DFT results

1. film of orthorhombic SrCaSi(100) on orthorhombic P(010): r²SCAN+rVV10 with HSE06 band edges valence-band offset (SrCaSi minus P) 0.20 eV, conduction-band offset (SrCaSi minus P) 0.65 eV
2. film of cubic CdTe(100) on cubic Mg₃NF₃(100): r²SCAN+rVV10 with HSE06 band edges valence-band offset (CdTe minus Mg₃NF₃) 1.71 eV, conduction-band offset (CdTe minus Mg₃NF₃) -2.48 eV
3. film of corundum-type Mg₄Nb₂O₉(0001) on hexagonal AlN(101̄0): r²SCAN+rVV10 with HSE06 band edges valence-band offset (Mg₄Nb₂O₉ minus AlN) -1.97 eV, conduction-band offset (Mg₄Nb₂O₉ minus AlN) -2.37 eV
4. film of tetragonal InGaSb₂(112) [zincblende (110)] on tetragonal CdSnAs₂(110), coincidence cell 2: r²SCAN+rVV10 with HSE06 band edges (remark: not checked against measurements) valence-band offset (InGaSb₂ minus CdSnAs₂) 0.57 eV, conduction-band offset (InGaSb₂ minus CdSnAs₂) 0.49 eV
5. film of hexagonal WSe₂(0001) on trigonal CaMg₂Sb₂(101̄1): r²SCAN+rVV10 with HSE06 band edges valence-band offset (WSe₂ minus CaMg₂Sb₂) -1.15 eV, conduction-band offset (WSe₂ minus CaMg₂Sb₂) -0.91 eV
6. film of orthorhombic Sr₂Si(100) on orthorhombic GdAlO₃(110): r²SCAN+rVV10 with HSE06 band edges (remark: 4f levels left out) valence-band offset (Sr₂Si minus GdAlO₃) 3.93 eV, conduction-band offset (Sr₂Si minus GdAlO₃) -2.11 eV
7. film of cubic Si(111) on monoclinic GdNbO₄(221̄): r²SCAN+rVV10 with HSE06 band edges (remark: 4f levels left out) valence-band offset (Si minus GdNbO₄) 4.31 eV, conduction-band offset (Si minus GdNbO₄) 0.24 eV
8. I-42d ZnGeAs2(110) on I-42d CuInSe2(110): HSE06 hybrid DFT (remark: not checked against measurements) valence-band offset (ZnGeAs₂ minus CuInSe₂) 0.29 eV, conduction-band offset (ZnGeAs₂ minus CuInSe₂) 0.60 eV